DFT results

Sn4Pb [P-3m1] | DFT-r2SCAN | calculated band gap 0.0 eV
Sc6O6SeS2 [P-31m] | MACE-MPA-0 (machine-learned potential) | single-crystal elastic constant C44 83.74 GPa | ν (Hill average) 0.256 | polycrystalline longitudinal elastic wave velocity v_l 7.558 km/s | S-wave velocity of the polycrystalline material 4.330 km/s | elastic Debye temperature θ_D 593.0 K
Pt3Mg [I4/mmm] | MACE-MPA-0 (machine-learned potential) | single-crystal elastic constant C44 77.21 GPa | ν (Hill average) 0.326 | polycrystalline longitudinal elastic wave velocity v_l 3.896 km/s | S-wave velocity of the polycrystalline material 1.982 km/s | elastic Debye temperature θ_D 264.7 K
Co4ZnIn3 [P4/mmm] | DFT-HSE06 | single-crystal elastic constant C33 252.9 GPa | single-crystal elastic constant C44 97.22 GPa | ν (Hill average) 0.269 | polycrystalline longitudinal elastic wave velocity v_l 5.282 km/s | S-wave velocity of the polycrystalline material 2.969 km/s | elastic Debye temperature θ_D 409.8 K